## Mo3Te4Se2, sheet
Stillinger-Weber (force field) results
remark: doubtful: the cell and its end members may not have kept one structure
E_mix (reference: MoTe₂ and MoSe₂ sheets of the same type): 15.99 meV atom⁻¹